DFT results

r²SCAN run on ZrIrSi [P-62m, #189] finished: average DOS within approximately ±0.2 eV of the Fermi level = 0.322 states/eV per atom
HSE run on Tm3PbC [Pm-3m] finished: average DOS within approximately ±0.2 eV of the Fermi level = 0.392 states/eV per atom, spin polarization ratio near the Fermi energy = -7.79 %, maximum site-projected spin moment = 1.983 μ_B
HSE run on Zr2IrRu3 [R-3m, #166], +1.5% biaxial strain in the (0001) plane, other dimensions held (remark: doubtful: the average over energy may be far from the value at the Fermi level itself, and can even change the other way) finished: average DOS within approximately ±0.2 eV of the Fermi level = 0.623 states/eV per atom
GGA-PBEsol run on Pd2Co3In2 [C2/m] finished: average DOS within approximately ±0.2 eV of the Fermi level = 0.982 states/eV per atom, spin polarization ratio near the Fermi energy = -58.02 %, isotropic shear modulus μ (Hill approximation) = 37.08 GPa, isotropic Young's modulus in the Voigt–Reuss–Hill (VRH) scheme = 102.8 GPa, maximum site-projected spin moment = 1.580 μ_B, VRH Poisson's ratio = 0.386
r²SCAN run on Sc3SiCP2N [Pm, #6] finished: average DOS within approximately ±0.2 eV of the Fermi level = 0.043 states/eV per atom
GGA-PBEsol run on WTa [Cmme, #67] finished: average DOS within approximately ±0.2 eV of the Fermi level = 0.680 states/eV per atom, average electron speed at the Fermi level = 5.850 10⁵ m/s
r²SCAN run on Ca2Mg2AgAu3Zn2 [C2, #5], on the lattice of Sr2Mg2AgAu3Zn2 finished: average DOS within approximately ±0.2 eV of the Fermi level = 0.395 states/eV per atom
r²SCAN-L run on Hf5TaAlC3 [P3m1, #156] finished: average DOS within approximately ±0.2 eV of the Fermi level = 0.537 states/eV per atom
GGA-PBEsol run on L21 Ni2CuSn, +2% uniaxial strain along [110] finished: average DOS within approximately ±0.2 eV of the Fermi level = 0.558 states/eV per atom, average electron speed at the Fermi level = 5.959 10⁵ m/s, energy relative to the unstrained structure = 0.506 meV/atom, uniaxial normal stress (compression negative) = 0.518 GPa
r²SCAN+rVV10 run on TaNi2Al5 [I4/mmm, #139] finished: average DOS within approximately ±0.2 eV of the Fermi level = 0.263 states/eV per atom
HSE run on WAs2 [Cmc2_1, #36], -1.5% uniaxial strain along [001] finished: average DOS within approximately ±0.2 eV of the Fermi level = 0.121 states/eV per atom
DFT-LDA run on Sc3Ru2Ga [P4/mmm, #123], -2% biaxial strain in the (001) plane finished: average DOS within approximately ±0.2 eV of the Fermi level = 0.489 states/eV per atom
optPBE-vdW run on CaAl2Sb [P4/mmm, #123] finished: average DOS within approximately ±0.2 eV of the Fermi level = 0.485 states/eV per atom
GGA-PBEsol run on HfAlS2 [R-3m, #166], on the lattice of HfInS2 finished: average DOS within approximately ±0.2 eV of the Fermi level = 0.415 states/eV per atom, average electron speed at the Fermi level = 5.896 10⁵ m/s, elastic modulus C11 = 89.35 GPa, elastic modulus C12 = 20.18 GPa, elastic modulus C13 = -12.02 GPa, elastic modulus C33 = 26.24 GPa
HSE run on β-MoB, -1.6% uniaxial strain along [010] (remark: doubtful: the k-mesh, or the interpolation on it, may be too coarse) finished: average DOS within approximately ±0.2 eV of the Fermi level = 0.330 states/eV per atom, average electron speed at the Fermi level = 7.450 10⁵ m/s
GGA-PBEsol run on Sb2Au2Sn [P3m1, #156] finished: average DOS within approximately ±0.2 eV of the Fermi level = 0.481 states/eV per atom
HSE03 run on Rh3GaGe2 [P6/mmm] finished: average DOS within approximately ±0.2 eV of the Fermi level = 0.303 states/eV per atom
PBEsol+U run on PrAgAl3 [I4mm], +1.5% biaxial strain in the (100) plane finished: average DOS within approximately ±0.2 eV of the Fermi level = 0.244 states/eV per atom, spin polarization ratio near the Fermi energy = -5.01 %, maximum site-projected spin moment = 1.928 μ_B
SOGGA run on Co2Pt3Ni2 [I4mm, #107], +2.4% uniaxial strain along [110], other dimensions held finished: average DOS within approximately ±0.2 eV of the Fermi level = 1.216 states/eV per atom, spin polarization ratio near the Fermi energy = -63.76 %, maximum site-projected spin moment = 1.982 μ_B
r²SCAN run on W3CrB4 [Imm2, #44], -0.75% uniaxial strain along [100] finished: average DOS within approximately ±0.2 eV of the Fermi level = 0.395 states/eV per atom, energy relative to the unstrained structure = 0.876 meV/atom, uniaxial normal stress (compression negative) = -3.679 GPa
optB86b-vdW run on Sc3Co2Ag3 [P-62m, #189] finished: average DOS within approximately ±0.2 eV of the Fermi level = 0.636 states/eV per atom
DFT-LDA run on AuCuFe2O4 [P-6m2, #187], +2.4% biaxial strain in the (0001) plane, other dimensions held finished: average DOS within approximately ±0.2 eV of the Fermi level = 1.152 states/eV per atom, spin polarization ratio near the Fermi energy = -26.76 %, maximum site-projected spin moment = 3.484 μ_B
r²SCAN run on RbAg3Br6 [Cmmm, #65], on the lattice of RbAg3Cl6 finished: average DOS within approximately ±0.2 eV of the Fermi level = 0.308 states/eV per atom
SCAN+rVV10 run on blue gold (AuIn2), +1.5% uniaxial strain along [111] finished: average DOS within approximately ±0.2 eV of the Fermi level = 0.284 states/eV per atom, average electron speed at the Fermi level = 12.62 10⁵ m/s, energy relative to the unstrained structure = -2.207 meV/atom, uniaxial normal stress (compression negative) = -0.201 GPa